First-principles data

NbZrPb₂O₆ in P4/mmm, tetragonal, P4/mmm symmetry prior to optimization by DFT-PBEsol → D(E) averaged from about 0.2 eV below to about 0.2 eV above EF 0.357 states/eV per atom
CuPbS₂ in P4/mmm, tetragonal, keeping the PbCuSe₂ lattice by DFT-PBEsol → D(E) averaged from about 0.2 eV below to about 0.2 eV above EF 0.672 states/eV per atom, average Fermi velocity 4.446 10⁵ m/s